Calculated properties

Formula	Symmetry	Method	Remark	Mixing enthalpy with respect to Imm2 Al4BSb5 and Imm2 Al4BAs5 [meV/atom]
orthorhombic Al4 As3 B1 Sb2	Imm2, #44	DFT (LDA)	doubtful: it includes the strain energy of another functional's geometry	33.74